First-principles data

Within r²SCAN-L, K₄PdP₂ [R3̄m, No. 166] (remark: doubtful: it includes the strain energy of another functional's geometry) is found to have an enthalpy of formation of -0.37 eV/atom.
Within DFT-LDA, Sr₅Ag [P4/mmm, No. 123] (remark: doubtful: it includes the strain energy of another functional's geometry) is found to have an enthalpy of formation of -0.04 eV/atom.
SrNi₂Ga₂ [I4/mmm, No. 139] was studied in optB88-vdW (remark: doubtful: it includes the strain energy of another functional's geometry), where its enthalpy of formation equals -0.44 eV/atom.
Within MACE-MPA-0 (machine-learned potential), Hf₄AlCN₄ [I4mm, No. 107] is found to have an enthalpy of formation of -1.47 eV/atom.
Within PET-OMat-S (machine-learned potential), TiMnIrNi [P4₂/mmc, No. 131] is found to have an enthalpy of formation of -0.49 eV/atom.
Within MACE-MPA-0 (machine-learned potential), Mn₂PdNiSb₂ [R3m, No. 160] is found to have an enthalpy of formation of -0.25 eV/atom.
Ti₃B₂O [C2/m, No. 12] was studied in r²SCAN+D3(BJ)-ATM, where its enthalpy of formation equals -1.37 eV/atom.
Within r²SCAN-L, Hf₂Te₃SCl₄ [Cm, No. 8] (remark: doubtful: it includes the strain energy of another functional's geometry) is found to have an enthalpy of formation of -1.32 eV/atom.
Within r2SCAN meta-GGA, NbIrCo₂ [Amm2, No. 38] is found to have an enthalpy of formation of -0.22 eV/atom.
Within LAK, Be₄FeGe [F4̄3m, No. 216] is found to have an enthalpy of formation of 0.12 eV/atom.
In experiments on NiTiO3 (trigonal), the formation enthalpy is -1202.1 kJ/mol, or -2.4918 eV/atom (298 K). Within r2SCAN meta-GGA, NiTiO3 [R-3] (R-3 order with 62% unlike pairs) (remark: not the ground state) is found to have an enthalpy of formation of -2.44 eV/atom.
Within optB88-vdW, V3Ta2Al [P4/mmm] (remark: doubtful: it includes the strain energy of another functional's geometry) is found to have an enthalpy of formation of -0.07 eV/atom.